Computed values

CCSD(T)//ωB97X-D3(BJ) gives the gas-phase dissociative electron attachment e⁻ + CoMe(CO)3 → Co(CO)3⁻ + CH3 (remark: not checked against measurements; some of this molecule's thresholds have a large triples correction; a ground state's spin is unsure) a thermodynamic energy threshold E_thr at 0 K of -0.08 eV. ωB97M-V//ωB97X-D3(BJ) predicts that the gas-phase dissociative electron attachment e⁻ + Co(vtms)(CO)(NO) → Co(vtms)(CO) + NO⁻ (vtms: vinyltrimethylsilane) (remark: not checked against measurements; spin-contaminated) has a thermodynamic energy threshold E_thr at 0 K of 1.61 eV.